Relaxed structures from a DFT study of the gas-phase ligand exchange HfH3F + AlH3 → HfH4 + AlH2F

They can include metastable forms and fragments. Learned potentials proposed many of the starting structures.

The reactants' complex (1 Al, 1 F, 6 H and 1 Hf atoms, singlet), relaxed in ωB97X-D3(BJ):
9
pbc="F F F"
Hf -0.69 -0.364 0.712
F -0.193 -1.423 2.211
H -1.621 1.039 1.464
H -1.985 -1.378 -0.123
H -0.213 -0.471 -1.361
Al 1.082 0.526 -1.048
H 0.078 1.45 -0.097
H 1.373 -0.406 0.301
H 2.168 1.027 -2.059
